BaPbCr2O5 (space group P2) was studied in PET-OMat, harmonic, on a structure that the potential relaxed and DFT didn't, where its MLIP-predicted lowest ω_opt(Γ) (< 0 if imaginary) equals 12 cm^-1, its highest Γ-point phonon frequency without LO-TO splitting (machine-learning potential) equals 610 cm^-1, its lowest phonon frequency at cell-doubling wavevectors from a machine-learning potential (negative if imaginary) equals 5 cm^-1, its most negative phonon frequency (MLIP, 0 if no imaginary modes) equals 0 cm^-1, its MLIP maximum phonon frequency equals 623 cm^-1 and its ⟨ω_ph⟩ (ML potential) equals 315 cm^-1.
Cu2SnTaTe5 (space group P2) was studied in PET-MAD, harmonic, on a structure that the potential relaxed and DFT didn't, where its MLIP-predicted lowest ω_opt(Γ) (< 0 if imaginary) equals 1 cm^-1, its highest Γ-point phonon frequency without LO-TO splitting (machine-learning potential) equals 220 cm^-1, its lowest phonon frequency at cell-doubling wavevectors from a machine-learning potential (negative if imaginary) equals 0 cm^-1, its most negative phonon frequency (MLIP, 0 if no imaginary modes) equals 0 cm^-1, its MLIP maximum phonon frequency equals 222 cm^-1 and its ⟨ω_ph⟩ (ML potential) equals 110 cm^-1.
Within PET-MAD, harmonic, on a structure that the potential relaxed and DFT didn't, MgRu2Te5 (space group Pmn21) is found to have a MLIP-predicted lowest ω_opt(Γ) (< 0 if imaginary) of 7 cm^-1, a highest Γ-point phonon frequency without LO-TO splitting (machine-learning potential) of 292 cm^-1, a lowest phonon frequency at cell-doubling wavevectors from a machine-learning potential (negative if imaginary) of 3 cm^-1, a most negative phonon frequency (MLIP, 0 if no imaginary modes) of 0 cm^-1, a MLIP maximum phonon frequency of 323 cm^-1 and a ⟨ω_ph⟩ (ML potential) of 149 cm^-1.
Within PET-MAD, harmonic, on a structure that the potential relaxed and DFT didn't, In2Hf2(Se2)(P2Se6)Se4 (space group P-1) is found to have a MLIP-predicted lowest ω_opt(Γ) (< 0 if imaginary) of 18 cm^-1, a highest Γ-point phonon frequency without LO-TO splitting (machine-learning potential) of 463 cm^-1, a lowest phonon frequency at cell-doubling wavevectors from a machine-learning potential (negative if imaginary) of 9 cm^-1, a most negative phonon frequency (MLIP, 0 if no imaginary modes) of 0 cm^-1, a MLIP maximum phonon frequency of 468 cm^-1 and a ⟨ω_ph⟩ (ML potential) of 154 cm^-1.